Calculated properties

crystal; functional; result
cyclo[CH(O)CHCHCHCHCH] adsorbed on Mo(321); rev-vdW-DF2; "shortest O–Mo bond length between adsorbate and surface 2.11 Å; shortest C–Mo bond length between adsorbate and surface 2.20 Å; d_O–C of the adsorbed species 1.47 Å; r_max(C–C), adsorbate-internal bonds 1.55 Å"
surface-bound OH on (001)-oriented, Mo/N-terminated beta-phase Mo2N; rev-vdW-DF2; "shortest O–Mo bond length between adsorbate and surface 2.16 Å; d_O–H of the adsorbed species 0.98 Å"